Relaxed structures from a DFT study of these cases:
- a Si dangling bond (backed by three Si) with N in place of the Si near the interface of Si2N2O on Si(001)
- a Si dangling bond (backed by three Si) near the interface of Si2N2O on Si(001)

They can include metastable forms and reference structures, such as a clean host or a free molecule. Learned potentials proposed many of the starting structures, and made any amorphous part.

A periodic cell (H7N51O25Si160), relaxed in r2SCAN:
243
Lattice="11.5491 0 0 0 11.5491 0 -0.0578 0.2343 28.0609" pbc="T T T"
N 11.347 0.216 0.147
O 7.333 7.528 0.119
N 3.507 3.331 0.376
Si 9.525 4.025 0.7
Si 6.551 11.463 0.666
Si 1.393 0.314 0.883
Si 5.112 3.698 0.93
Si 5.848 7.627 0.866
Si 1.026 7.735 0.995
Si 9.735 11.499 0.956
Si 2.071 4.015 1.141
N 10.681 7.729 1.358
Si 9.88 6.156 1.995
Si 1.843 9.771 2.021
Si 5.839 1.798 2.091
Si 9.97 9.315 2.075
Si 5.981 9.62 2.091
Si 9.552 2.028 2.215
Si 5.644 5.708 2.186
Si 1.68 2.067 2.4
Si 1.901 5.974 2.36
Si 3.893 9.713 3.34
Si 7.777 5.879 3.357
Si 7.913 9.504 3.438
Si 3.823 1.902 3.46
Si 7.663 1.973 3.56
Si 3.848 5.936 3.65
Si 0.102 9.715 3.629
Si 11.365 2.022 3.723
Si 11.523 5.766 3.653
Si 3.848 3.88 4.829
Si 7.742 3.959 4.817
Si 7.771 11.514 4.81
Si 3.833 11.564 4.84
Si 7.716 7.692 4.898
Si 3.883 7.882 4.905
Si 11.505 0.061 4.992
Si 11.485 3.909 5.049
Si 0.025 7.753 4.952
Si 5.79 3.948 6.176
Si 5.802 11.562 6.169
Si 1.952 3.881 6.251
Si 9.553 3.922 6.328
Si 9.626 7.739 6.299
Si 1.959 7.773 6.288
Si 5.795 7.791 6.276
Si 1.938 11.597 6.264
Si 9.584 11.577 6.317
Si 5.802 1.99 7.523
Si 1.939 1.977 7.623
Si 9.587 1.978 7.65
Si 1.96 5.806 7.607
Si 5.76 5.826 7.608
Si 5.785 9.716 7.634
Si 9.604 5.826 7.683
Si 1.92 9.694 7.652
Si 9.593 9.666 7.679
Si 3.884 2.006 8.941
Si -0.004 1.989 8.974
Si 7.661 1.994 8.988
Si 0.028 5.789 8.975
Si 3.85 5.802 8.996
Si 7.664 5.823 9.015
Si -0.003 9.685 9.013
Si 3.856 9.712 9.004
Si 7.67 9.714 9.041
Si 3.861 0.126 10.345
Si 0.018 7.714 10.313
Si 3.844 7.745 10.313
Si 7.654 7.756 10.347
Si -0.004 0.089 10.354
Si 7.668 0.113 10.395
Si 0.008 3.885 10.385
Si 3.841 3.883 10.388
Si 7.67 3.889 10.397
Si 9.624 7.724 11.627
Si 9.623 0.105 11.718
Si 1.931 0.163 11.707
Si 5.732 7.719 11.7
Si 1.934 7.755 11.68
Si 5.739 0.124 11.767
Si 1.913 3.888 11.795
Si 5.746 3.872 11.782
Si 9.622 3.885 11.751
Si 1.917 9.74 12.943
Si 9.632 9.653 12.941
Si 9.582 5.854 13.049
Si 5.701 9.671 12.98
Si 5.755 5.809 13.108
Si 1.934 5.865 13.1
Si 9.663 1.979 13.175
Si 1.901 1.994 13.253
Si 5.73 2.007 13.252
Si 7.673 9.54 14.202
Si 3.779 9.697 14.337
Si 0.008 9.826 14.274
Si 11.503 5.99 14.379
Si 7.74 1.94 14.529
Si 3.857 5.802 14.504
Si 7.684 5.774 14.466
Si -0.023 2.04 14.687
Si 3.796 1.986 14.706
Si 7.66 11.366 15.591
Si 7.597 7.747 15.732
Si 3.778 7.803 15.722
Si -0.018 7.998 15.666
Si 0.005 4.194 15.847
Si 7.82 3.891 15.91
Si 3.799 11.442 15.909
Si 11.443 11.493 15.942
Si 3.807 4.008 16.084
Si 9.554 8.222 16.909
Si 5.847 10.695 16.898
Si 1.855 7.871 17.089
Si 5.649 8.177 17.07
Si 5.89 3.685 17.233
Si 9.362 11.122 17.167
Si 9.74 4.422 17.323
Si 1.799 4.653 17.329
Si 1.83 11.107 17.264
O 9.278 1.014 17.998
N 1.69 6.311 18.04
N 1.91 9.448 17.991
N 9.093 9.592 18.053
N 6.075 2.205 18.266
H 10.084 3.353 18.285
O 5.315 7.28 18.448
O 1.493 3.513 18.49
Si 9.764 6.585 18.468
N 1.932 0.663 18.611
N 6.289 4.707 18.638
Si 6.147 0.505 18.726
N 8.252 7.156 19.099
Si 1.726 2.212 19.418
Si 5.491 5.993 19.448
Si 8.841 1.471 19.481
Si 6.629 3.273 19.512
Si 8.286 8.854 19.48
N 11.017 7.05 19.648
N 4.85 11.219 19.607
Si 3.311 0.351 19.726
Si 1.114 6.561 19.696
Si 1.655 9.461 19.697
N 7.49 0.489 19.874
H 7.914 6.678 19.93
O 6.803 9.391 19.943
N 3.367 2.063 19.973
N 8.232 3.03 19.966
N 4.1 5.156 20.032
O 0.072 9.664 20.027
O 10.115 1.18 20.439
N 2.098 7.919 20.363
N 2.517 10.633 20.625
Si 4.109 3.425 20.68
Si 10.835 8.412 20.717
N 1.337 5.32 20.799
Si 5.499 10.022 20.76
N 0.802 2.491 20.929
O 5.703 3.128 20.854
O 6.252 6.492 20.863
N 9.216 8.8 20.942
Si 2.991 5.486 21.285
N 4.706 8.608 21.459
Si 7.483 0.354 21.591
Si 10.838 2.079 21.584
Si 8.425 3.283 21.682
O 10.038 3.51 21.776
Si 1.336 3.897 21.784
Si 3.054 8.146 21.843
N 3.052 3.883 21.9
N 6.015 11.156 21.993
H 7.694 4.461 22.131
Si 5.885 7.473 22.139
O -0.039 8.2 22.184
Si 2.413 10.789 22.302
N 8.705 10.995 22.333
N 8.028 1.789 22.488
Si 8.666 9.311 22.479
N 3.025 6.6 22.563
O 3.601 0.199 22.73
N 7.152 8.498 22.756
O 1.066 11.456 22.835
N 2.575 9.274 23.035
Si 5.121 0.349 23.224
N 10.741 1.442 23.209
Si 9.129 0.733 23.405
N 5.153 2.062 23.398
H 6.034 2.557 23.435
N 0.774 4.235 23.418
N 5.345 6.441 23.528
Si 11.058 8.069 23.734
H 6.792 8.822 23.655
Si 0.809 1.119 23.883
O 7.919 6.11 23.922
N 10.497 6.491 23.922
N 9.707 9.131 23.91
N 2.193 2.156 23.972
Si 3.733 6.024 24.062
Si 3.857 2.641 24.316
Si 11.265 5.073 24.376
N 3.467 4.355 24.477
Si 1.859 3.715 24.697
Si 6.497 5.986 24.657
Si 2.115 9.37 24.684
N 0.811 8.212 24.849
N 5.396 11.37 24.817
Si 9.194 5.971 24.861
H 1.668 10.701 24.937
N 8.517 11.579 24.902
N 9.823 4.359 25.011
H 5.28 10.412 25.116
O 6.524 4.469 25.229
Si 9.2 10.047 25.278
O 0.554 0.75 25.443
N 3.124 6.824 25.491
N 0.672 5.465 25.807
O 6.437 7.102 25.846
Si 1.405 6.975 25.888
O 3.282 9.334 25.881
N 4.133 2.091 25.978
Si 5.416 0.982 26.078
O 8.077 9.211 26.123
N 6.866 1.961 26.169
N 9.783 1.749 26.335
O 8.968 6.748 26.284
O 10.414 10.499 26.275
Si 8.255 0.978 26.376
N 1.637 3.216 26.357
Si 9.742 3.442 26.446
Si 10.976 0.492 26.533
Si 6.871 3.635 26.608
Si 7.709 7.729 26.633
Si 3.366 7.966 26.775
Si 2.951 2.426 27.16
Si 0.803 4.407 27.248
N 8.366 3.927 27.37
N 1.736 7.648 27.462
O 5.452 11.646 27.455
O 5.771 4.247 27.58
N 10.788 4.001 27.67
O 2.435 0.993 27.796
O 4.575 7.985 27.814
N 8.153 0.243 27.995

A periodic cell (H7N51O25Si160, charge +1, net moment 1 μB), relaxed in r2SCAN:
243
Lattice="11.5491 0 0 0 11.5491 0 -0.0578 0.2343 28.0609" pbc="T T T"
O 7.331 7.525 0.123
N 11.345 0.214 0.151
N 3.502 3.331 0.381
Si 9.522 4.022 0.697
Si 6.553 11.46 0.664
Si 1.39 0.314 0.882
Si 5.107 3.694 0.933
Si 5.847 7.624 0.864
Si 1.025 7.733 0.993
Si 9.734 11.499 0.956
Si 2.066 4.016 1.139
N 10.678 7.728 1.364
Si 9.88 6.153 1.997
Si 1.842 9.768 2.03
Si 5.836 1.794 2.101
Si 9.971 9.312 2.078
Si 5.979 9.617 2.096
Si 9.551 2.03 2.218
Si 5.647 5.706 2.19
Si 1.682 2.069 2.407
Si 1.9 5.973 2.364
Si 3.893 9.711 3.342
Si 7.778 5.874 3.359
Si 7.912 9.502 3.439
Si 3.822 1.895 3.466
Si 7.663 1.968 3.565
Si 0.101 9.715 3.634
Si 11.365 2.018 3.727
Si 11.523 5.767 3.657
Si 3.85 5.931 3.651
Si 3.846 3.877 4.838
Si 7.739 3.957 4.822
Si 7.771 11.508 4.815
Si 3.835 11.559 4.85
Si 7.716 7.688 4.901
Si 3.881 7.878 4.909
Si 11.507 0.059 5.001
Si 0.023 7.752 4.958
Si 11.486 3.91 5.056
Si 5.79 3.942 6.182
Si 5.804 11.559 6.175
Si 1.953 3.877 6.258
Si 9.552 3.918 6.331
Si 9.624 7.738 6.302
Si 1.959 7.771 6.291
Si 5.796 7.788 6.276
Si 1.939 11.595 6.271
Si 9.584 11.575 6.322
Si 5.8 1.986 7.531
Si 1.939 1.972 7.631
Si 1.957 5.805 7.613
Si 5.758 5.824 7.61
Si 5.785 9.711 7.638
Si 9.587 1.975 7.655
Si 9.603 5.825 7.685
Si 1.921 9.69 7.657
Si 9.593 9.664 7.683
Si 3.885 2.003 8.947
Si -0.005 1.986 8.978
Si 7.661 1.991 8.993
Si 0.025 5.785 8.977
Si 3.851 5.798 8.999
Si 7.663 5.818 9.017
Si -0.003 9.682 9.015
Si 3.858 9.709 9.006
Si 7.671 9.71 9.043
Si 3.859 0.119 10.347
Si 0.016 7.712 10.313
Si 3.843 7.744 10.315
Si 7.654 7.754 10.347
Si -0.005 0.086 10.355
Si 7.667 0.107 10.397
Si 0.005 3.883 10.386
Si 3.838 3.88 10.39
Si 7.667 3.887 10.399
Si 9.623 7.718 11.63
Si 9.623 0.1 11.72
Si 1.931 0.162 11.708
Si 5.733 7.713 11.703
Si 1.932 7.752 11.679
Si 5.739 0.12 11.769
Si 1.911 3.886 11.795
Si 5.743 3.869 11.784
Si 9.621 3.881 11.752
Si 9.629 9.648 12.94
Si 1.914 9.737 12.938
Si 5.7 9.667 12.982
Si 5.753 5.805 13.109
Si 9.578 5.849 13.05
Si 1.931 5.862 13.098
Si 9.659 1.977 13.174
Si 1.898 1.992 13.251
Si 5.725 2.001 13.251
Si 7.675 9.532 14.208
Si 3.773 9.693 14.338
Si 0.01 9.824 14.276
Si 11.502 5.987 14.38
Si 7.737 1.936 14.531
Si 3.853 5.8 14.505
Si 7.683 5.766 14.469
Si -0.025 2.039 14.688
Si 3.791 1.985 14.708
Si 7.651 11.364 15.589
Si 7.591 7.739 15.736
Si 3.773 7.8 15.72
Si -0.026 7.994 15.664
Si -0.001 4.191 15.847
Si 7.816 3.885 15.912
Si 3.795 11.44 15.906
Si 11.436 11.494 15.937
Si 3.803 4.006 16.083
Si 9.551 8.218 16.912
Si 5.84 10.691 16.902
Si 1.85 7.867 17.094
Si 5.641 8.172 17.074
Si 5.885 3.679 17.239
Si 9.357 11.118 17.173
Si 9.736 4.418 17.326
Si 1.795 4.652 17.334
Si 1.823 11.104 17.269
O 9.271 1.01 17.997
N 1.686 6.31 18.04
N 1.902 9.445 17.989
N 9.087 9.588 18.05
N 6.072 2.201 18.266
H 10.086 3.348 18.284
O 5.309 7.275 18.448
O 1.49 3.509 18.488
Si 9.761 6.581 18.475
N 1.928 0.66 18.61
N 6.286 4.703 18.638
Si 6.143 0.503 18.732
N 8.247 7.152 19.097
Si 1.722 2.209 19.421
Si 8.838 1.468 19.484
Si 6.628 3.27 19.514
Si 5.487 5.988 19.452
Si 8.28 8.849 19.485
N 11.013 7.045 19.649
N 4.846 11.214 19.607
Si 3.307 0.348 19.729
Si 1.111 6.558 19.702
Si 1.649 9.458 19.701
N 7.488 0.485 19.874
H 7.905 6.674 19.926
O 6.798 9.388 19.937
N 3.365 2.06 19.971
N 8.231 3.027 19.965
N 4.096 5.151 20.033
O 0.066 9.659 20.022
O 10.115 1.175 20.436
N 2.095 7.916 20.363
N 2.511 10.63 20.625
Si 4.106 3.42 20.682
Si 10.831 8.409 20.719
N 1.335 5.315 20.8
Si 5.496 10.017 20.762
N 0.8 2.487 20.929
O 5.7 3.123 20.855
O 6.25 6.488 20.864
N 9.212 8.796 20.943
Si 2.989 5.481 21.288
N 4.704 8.603 21.458
Si 7.481 0.35 21.593
Si 10.835 2.074 21.584
Si 8.425 3.281 21.684
O 10.038 3.506 21.775
Si 1.332 3.892 21.786
Si 3.052 8.141 21.845
N 3.048 3.877 21.901
N 6.013 11.152 21.993
H 7.693 4.459 22.13
Si 5.882 7.468 22.141
O -0.041 8.2 22.184
Si 2.411 10.785 22.303
N 8.703 10.991 22.334
N 8.027 1.785 22.488
Si 8.663 9.308 22.482
N 3.022 6.595 22.564
O 3.6 0.199 22.725
N 7.147 8.497 22.756
O 1.063 11.45 22.838
N 2.576 9.271 23.036
Si 5.119 0.344 23.225
N 10.74 1.438 23.21
Si 9.129 0.73 23.405
N 5.155 2.057 23.401
H 6.035 2.553 23.432
N 0.772 4.232 23.421
N 5.342 6.439 23.531
H 6.782 8.831 23.649
Si 11.057 8.068 23.735
Si 0.808 1.114 23.883
O 7.916 6.109 23.924
N 10.495 6.489 23.923
N 9.705 9.128 23.913
N 2.193 2.15 23.973
Si 3.73 6.02 24.064
Si 3.858 2.638 24.316
Si 11.263 5.072 24.378
N 3.466 4.351 24.478
Si 1.86 3.708 24.693
Si 6.494 5.986 24.659
Si 2.116 9.37 24.685
N 5.391 11.365 24.819
Si 9.192 5.97 24.862
N 0.81 8.213 24.851
H 1.677 10.703 24.939
N 8.516 11.576 24.904
N 9.821 4.357 25.013
H 5.264 10.409 25.121
O 6.521 4.468 25.235
Si 9.199 10.043 25.28
O 0.554 0.748 25.445
N 3.12 6.818 25.495
N 0.663 5.469 25.813
Si 1.401 6.976 25.888
O 6.433 7.101 25.85
O 3.283 9.33 25.883
N 4.132 2.09 25.98
Si 5.413 0.979 26.077
O 8.076 9.211 26.129
N 6.864 1.958 26.172
N 9.781 1.746 26.34
O 8.966 6.745 26.287
O 10.411 10.497 26.281
Si 8.254 0.975 26.373
N 1.635 3.217 26.357
Si 9.741 3.439 26.446
Si 10.974 0.489 26.532
Si 6.87 3.632 26.608
Si 7.708 7.727 26.634
Si 3.366 7.962 26.775
Si 2.949 2.426 27.158
Si 0.798 4.407 27.244
N 8.364 3.924 27.373
N 1.732 7.649 27.465
O 5.45 11.646 27.46
O 5.771 4.237 27.587
N 10.787 3.996 27.674
O 2.434 0.997 27.803
O 4.57 7.98 27.821
N 8.153 0.241 27.999

A periodic cell (H7N51O25Si160, charge -2), relaxed in r2SCAN:
243
Lattice="11.5491 0 0 0 11.5491 0 -0.0578 0.2343 28.0609" pbc="T T T"
O 7.32 7.396 0.089
N 11.325 0.196 0.206
N 3.504 3.305 0.385
Si 9.474 4.108 0.721
Si 1.232 7.688 0.747
Si 6.533 11.464 0.692
Si 1.39 0.259 0.93
Si 5.1 3.692 0.941
Si 5.887 7.619 0.875
Si 9.685 11.513 1.027
Si 2.087 4.023 1.182
N 9.598 7.809 1.686
Si 1.869 9.681 1.976
Si 5.818 1.802 2.12
Si 9.535 6.206 2.124
Si 5.948 9.629 2.121
Si 9.526 2.077 2.216
Si 5.551 5.705 2.211
Si 1.914 6.044 2.316
Si 9.654 9.377 2.255
Si 1.663 2.057 2.413
Si 3.851 9.749 3.347
Si 3.799 1.907 3.494
Si 7.603 5.795 3.476
Si 11.453 5.811 3.53
Si 0.047 9.681 3.539
Si 7.637 1.998 3.592
Si 7.748 9.653 3.618
Si 11.338 2.034 3.729
Si 3.779 5.903 3.694
Si 7.658 0.057 4.934
Si 3.823 3.87 4.882
Si 7.634 3.932 4.916
Si 7.629 7.706 4.923
Si 11.523 7.752 4.903
Si 3.847 7.888 4.9
Si 3.813 11.573 4.88
Si 11.475 11.579 4.945
Si 11.454 3.97 4.993
Si 1.894 3.891 6.25
Si 1.887 0.057 6.259
Si 5.724 0.075 6.277
Si 5.717 3.915 6.275
Si 9.534 3.936 6.315
Si 9.58 7.745 6.278
Si 1.904 7.78 6.26
Si 5.733 7.801 6.309
Si 9.566 11.59 6.316
Si 1.894 1.986 7.624
Si 5.736 2.005 7.637
Si 9.574 1.993 7.647
Si 1.922 5.821 7.599
Si 5.71 5.836 7.64
Si 1.882 9.696 7.641
Si 9.571 5.838 7.675
Si 5.741 9.725 7.667
Si 9.559 9.669 7.668
Si 3.812 2.02 8.992
Si 7.652 2 9.009
Si 11.515 1.998 8.987
Si -0.004 5.799 8.972
Si 3.799 5.812 9.014
Si 7.636 5.828 9.018
Si 3.808 9.719 9.016
Si 7.646 9.719 9.047
Si 11.513 9.689 9.007
Si -0.006 7.722 10.313
Si 3.81 7.755 10.326
Si 3.82 0.127 10.367
Si 7.657 0.115 10.405
Si 11.521 0.091 10.355
Si -0.016 3.898 10.391
Si 3.795 3.901 10.418
Si 7.654 3.898 10.407
Si 7.636 7.76 10.351
Si 9.606 7.728 11.631
Si 9.609 0.102 11.725
Si 1.899 0.164 11.723
Si 5.711 7.725 11.701
Si 1.905 7.761 11.691
Si 5.72 0.128 11.766
Si 1.879 3.901 11.817
Si 5.723 3.878 11.784
Si 9.604 3.893 11.759
Si 9.623 9.654 12.946
Si 1.899 9.743 12.954
Si 5.693 9.676 12.982
Si 5.742 5.814 13.109
Si 1.914 5.875 13.115
Si 9.573 5.86 13.055
Si 9.655 1.98 13.174
Si 1.882 1.998 13.262
Si 5.717 2.01 13.252
Si 7.667 9.546 14.204
Si 3.771 9.701 14.335
Si -0.004 9.826 14.282
Si 11.488 5.996 14.392
Si 7.733 1.939 14.524
Si 3.848 5.803 14.508
Si 7.675 5.778 14.465
Si 3.787 1.988 14.707
Si 11.512 2.042 14.693
Si 7.663 11.371 15.597
Si 3.778 7.808 15.717
Si 7.604 7.751 15.732
Si -0.02 8.001 15.672
Si 7.827 3.89 15.899
Si 0.004 4.194 15.851
Si 3.8 11.445 15.909
Si 11.441 11.496 15.943
Si 3.811 4.005 16.088
Si 9.56 8.224 16.914
Si 5.85 10.697 16.9
Si 1.859 7.872 17.083
Si 5.655 8.182 17.055
Si 5.907 3.669 17.222
Si 9.372 11.123 17.17
Si 9.743 4.426 17.324
Si 1.804 4.648 17.326
Si 1.832 11.11 17.257
O 9.298 1.009 18.011
N 1.693 6.309 18.03
N 1.913 9.452 17.984
N 9.108 9.595 18.059
N 6.101 2.194 18.262
H 10.082 3.356 18.287
O 5.327 7.265 18.421
O 1.498 3.504 18.485
Si 9.781 6.588 18.473
N 1.938 0.663 18.603
N 6.332 4.695 18.616
Si 6.168 0.497 18.733
N 8.274 7.165 19.103
Si 1.735 2.208 19.419
Si 5.515 5.975 19.411
Si 8.864 1.458 19.498
Si 6.662 3.267 19.5
Si 8.313 8.86 19.492
N 4.867 11.216 19.611
Si 3.324 0.346 19.713
Si 1.127 6.559 19.688
N 11.031 7.051 19.655
Si 1.665 9.462 19.69
N 7.51 0.48 19.885
H 7.923 6.683 19.925
O 6.829 9.394 19.946
N 3.385 2.054 19.954
N 8.258 3.018 19.97
N 4.124 5.128 19.976
O 0.086 9.661 20.031
N 2.118 7.918 20.339
O 10.138 1.169 20.454
N 2.523 10.64 20.612
Si 4.137 3.408 20.659
Si 10.858 8.409 20.734
O 5.729 3.119 20.837
N 1.358 5.305 20.771
O 6.284 6.48 20.809
Si 5.524 10.022 20.764
N 0.821 2.485 20.931
N 9.242 8.805 20.953
Si 3.016 5.467 21.224
N 4.747 8.594 21.433
Si 7.501 0.344 21.609
Si 10.861 2.071 21.604
Si 8.441 3.268 21.69
O 10.053 3.499 21.782
Si 1.365 3.89 21.79
Si 3.095 8.135 21.808
N 3.081 3.878 21.869
N 6.029 11.152 21.999
H 7.702 4.448 22.12
Si 5.932 7.447 22.099
O -0.015 8.205 22.197
Si 2.42 10.791 22.291
N 8.721 10.986 22.355
N 8.044 1.779 22.498
N 3.094 6.578 22.489
Si 8.703 9.302 22.504
O 3.615 0.193 22.723
N 7.194 8.463 22.752
O 1.082 11.452 22.854
N 2.597 9.265 22.981
Si 5.133 0.349 23.233
N 10.754 1.435 23.225
Si 9.144 0.726 23.433
N 5.139 2.061 23.391
N 0.809 4.247 23.398
N 5.432 6.354 23.425
H 6.014 2.561 23.487
H 6.848 8.717 23.678
Si 11.119 8.081 23.768
Si 0.813 1.107 23.923
O 7.995 6.041 23.89
N 9.749 9.135 23.937
N 2.171 2.166 23.992
Si 3.823 5.959 23.957
N 10.553 6.508 23.95
Si 3.834 2.612 24.33
Si 11.326 5.088 24.378
N 3.491 4.327 24.454
Si 6.559 5.959 24.603
Si 1.864 3.757 24.749
Si 2.213 9.356 24.65
N 0.915 8.193 24.843
N 5.424 11.377 24.82
Si 9.248 5.958 24.869
H 1.759 10.683 24.94
N 8.537 11.585 24.927
N 9.903 4.363 25.03
H 5.27 10.424 25.119
O 6.527 4.466 25.222
N 3.301 6.833 25.321
Si 9.215 10.047 25.313
O 0.549 0.704 25.469
N 0.841 5.428 25.75
O 6.488 7.129 25.732
O 3.482 9.33 25.724
Si 1.614 6.941 25.823
N 4.113 2.066 25.988
Si 5.419 0.984 26.092
O 8.086 9.204 26.139
N 6.865 1.967 26.159
O 8.988 6.742 26.269
O 10.419 10.492 26.308
Si 8.262 0.996 26.406
N 9.801 1.759 26.368
N 1.621 3.191 26.39
Si 9.771 3.458 26.479
Si 10.981 0.482 26.592
Si 6.873 3.639 26.609
Si 7.723 7.709 26.628
Si 3.62 7.957 26.614
Si 2.933 2.393 27.191
N 8.367 3.943 27.344
Si 0.823 4.422 27.292
N 2.105 7.585 27.333
O 5.442 11.656 27.468
O 5.77 4.235 27.587
N 10.779 4.096 27.694
O 4.784 8.078 27.683
O 2.415 0.962 27.818
N 8.129 0.265 28.007

A periodic cell (H7N51O25Si160, charge -1, net moment 1 μB), relaxed in r2SCAN:
243
Lattice="11.5491 0 0 0 11.5491 0 -0.0578 0.2343 28.0609" pbc="T T T"
O 7.349 7.512 0.129
N 11.304 0.246 0.177
N 3.517 3.292 0.386
Si 9.525 4.023 0.688
Si 6.525 11.488 0.683
Si 1.366 0.272 0.903
Si 5.114 3.698 0.933
N 10.985 7.174 0.946
Si 1.098 7.543 0.904
Si 5.872 7.628 0.882
Si 9.676 0.136 0.994
Si 2.092 3.986 1.169
Si 10.06 6.063 1.848
Si 1.767 9.678 1.955
Si 5.827 1.813 2.117
Si 5.907 9.65 2.099
Si 9.528 2.139 2.231
Si 5.683 5.703 2.198
Si 9.637 9.738 2.276
Si 1.669 2.038 2.409
Si 2.017 5.937 2.396
Si 7.86 5.918 3.297
Si 3.803 9.711 3.321
Si 3.808 1.901 3.482
Si 7.641 2.039 3.588
Si 0.03 5.729 3.632
Si 0.018 9.672 3.561
Si 7.714 9.682 3.596
Si 11.352 2.02 3.732
Si 3.916 5.901 3.695
Si 7.734 4.036 4.819
Si 3.793 11.556 4.849
Si 7.665 0.088 4.925
Si 3.867 3.863 4.872
Si -0.009 7.729 4.913
Si 7.693 7.72 4.875
Si 3.872 7.882 4.899
Si 11.472 11.573 4.963
Si 11.5 3.906 5.063
Si 5.719 0.075 6.246
Si 5.799 3.96 6.211
Si 1.894 0.054 6.262
Si 1.955 3.879 6.272
Si 9.552 3.936 6.323
Si 9.604 7.749 6.28
Si 1.929 7.782 6.26
Si 5.783 7.81 6.276
Si 9.563 11.592 6.322
Si 1.926 1.978 7.637
Si 5.766 2.03 7.587
Si 1.942 5.823 7.601
Si 5.74 5.85 7.618
Si 1.904 9.695 7.643
Si 5.769 9.73 7.647
Si 9.58 1.994 7.654
Si 9.588 5.841 7.676
Si 9.578 9.673 7.673
Si -0.018 2.002 8.983
Si 3.853 2.031 8.979
Si 7.656 1.998 9.003
Si 0.012 5.804 8.972
Si 3.828 5.821 9.001
Si 7.651 5.833 9.016
Si -0.016 9.693 9.009
Si 3.837 9.72 9.007
Si 7.661 9.721 9.045
Si 0.007 7.725 10.314
Si 3.829 7.759 10.322
Si -0.013 0.096 10.355
Si 3.85 0.133 10.355
Si 7.665 0.116 10.404
Si -0.005 3.901 10.388
Si 3.814 3.91 10.408
Si 7.66 3.899 10.401
Si 7.646 7.764 10.351
Si 9.616 7.732 11.631
Si 9.62 0.108 11.724
Si 1.921 0.17 11.713
Si 5.723 7.727 11.703
Si 1.921 7.765 11.687
Si 5.733 0.127 11.771
Si 1.893 3.905 11.81
Si 5.733 3.882 11.785
Si 9.612 3.894 11.755
Si 1.91 9.749 12.949
Si 9.629 9.658 12.946
Si 5.699 9.676 12.986
Si 5.748 5.817 13.112
Si 1.923 5.879 13.112
Si 9.576 5.862 13.054
Si 9.659 1.984 13.176
Si 1.892 2.002 13.257
Si 5.723 2.013 13.253
Si 7.671 9.546 14.207
Si 3.775 9.702 14.339
Si 0.004 9.83 14.28
Si 11.494 5.998 14.388
Si 7.736 1.943 14.529
Si 3.852 5.807 14.509
Si 7.679 5.78 14.469
Si -0.029 2.044 14.692
Si 3.791 1.991 14.709
Si 7.66 11.371 15.597
Si 3.777 7.809 15.724
Si 7.601 7.752 15.736
Si -0.019 8.003 15.672
Si 7.821 3.893 15.907
Si 0.003 4.198 15.85
Si 3.797 11.446 15.913
Si 11.441 11.497 15.946
Si 3.808 4.011 16.088
Si 9.558 8.226 16.915
Si 5.846 10.698 16.901
Si 1.856 7.872 17.091
Si 5.651 8.18 17.068
Si 5.896 3.679 17.232
Si 9.365 11.124 17.172
Si 9.739 4.425 17.325
Si 1.8 4.651 17.33
Si 1.829 11.106 17.266
O 9.284 1.013 18.008
N 1.691 6.31 18.038
N 1.909 9.449 17.994
N 9.098 9.595 18.059
N 6.083 2.201 18.266
H 10.079 3.355 18.287
O 5.32 7.273 18.44
O 1.495 3.504 18.485
Si 9.77 6.586 18.472
N 1.93 0.657 18.614
N 6.308 4.702 18.632
Si 6.15 0.501 18.733
N 8.259 7.159 19.101
Si 1.727 2.206 19.419
Si 5.502 5.985 19.437
Si 8.848 1.464 19.493
Si 6.643 3.27 19.509
Si 8.295 8.855 19.488
N 4.852 11.214 19.611
Si 3.311 0.344 19.729
Si 1.119 6.557 19.696
N 11.021 7.045 19.653
Si 1.655 9.459 19.701
N 7.494 0.485 19.881
H 7.917 6.679 19.929
O 6.812 9.392 19.945
N 3.373 2.056 19.965
N 8.241 3.024 19.972
N 4.11 5.142 20.009
O 0.074 9.658 20.032
O 10.121 1.171 20.449
N 2.104 7.916 20.358
N 2.513 10.632 20.63
Si 4.12 3.414 20.671
Si 10.843 8.404 20.728
O 5.713 3.121 20.848
N 1.347 5.307 20.784
O 6.264 6.487 20.846
Si 5.507 10.02 20.765
N 0.807 2.482 20.927
N 9.225 8.795 20.95
Si 3.001 5.474 21.261
N 4.72 8.602 21.451
Si 7.486 0.347 21.601
Si 10.846 2.071 21.597
Si 8.43 3.273 21.692
O 10.042 3.5 21.781
Si 1.349 3.885 21.785
Si 3.068 8.139 21.835
N 3.065 3.876 21.887
N 6.016 11.155 21.997
H 7.697 4.453 22.134
Si 5.902 7.464 22.127
O -0.029 8.193 22.191
Si 2.41 10.784 22.311
N 8.71 10.988 22.338
N 8.03 1.78 22.496
N 3.054 6.586 22.533
Si 8.681 9.306 22.491
O 3.599 0.197 22.73
N 7.163 8.492 22.754
O 1.069 11.45 22.86
N 2.586 9.264 23.027
Si 5.119 0.348 23.23
N 10.742 1.434 23.221
Si 9.131 0.724 23.419
N 5.135 2.059 23.398
N 0.782 4.231 23.395
H 6.01 2.56 23.468
N 5.379 6.417 23.495
H 6.801 8.804 23.657
Si 11.081 8.065 23.751
Si 0.806 1.116 23.911
O 7.943 6.1 23.911
N 10.513 6.491 23.935
N 9.726 9.128 23.92
N 2.167 2.172 23.984
Si 3.771 5.995 24.021
Si 3.827 2.627 24.322
Si 11.274 5.061 24.352
N 3.472 4.344 24.468
Si 6.52 5.988 24.646
Si 1.847 3.758 24.74
Si 2.146 9.347 24.688
N 5.399 11.363 24.817
Si 9.209 5.964 24.867
N 0.85 8.179 24.851
H 1.68 10.672 24.95
N 8.508 11.564 24.906
N 9.841 4.353 25.003
H 5.265 10.407 25.118
O 6.527 4.475 25.222
Si 9.207 10.039 25.293
N 3.197 6.821 25.42
O 0.552 0.73 25.465
N 0.771 5.392 25.745
O 6.455 7.111 25.826
Si 1.489 6.925 25.853
O 3.336 9.316 25.855
N 4.113 2.068 25.977
Si 5.409 0.982 26.073
N 6.854 1.966 26.133
O 8.083 9.203 26.129
N 9.774 1.738 26.314
O 8.969 6.731 26.284
O 10.418 10.493 26.282
Si 8.239 0.984 26.371
N 1.645 3.184 26.384
Si 9.748 3.429 26.435
Si 10.964 0.484 26.557
Si 6.871 3.633 26.597
Si 7.723 7.72 26.646
Si 3.452 7.934 26.732
Si 2.945 2.385 27.181
N 8.368 3.917 27.348
Si 0.816 4.384 27.272
N 1.876 7.556 27.415
O 5.44 11.667 27.46
O 5.771 4.232 27.575
N 10.793 3.98 27.653
O 2.417 0.957 27.816
O 4.654 7.994 27.775
N 8.121 0.308 28.006
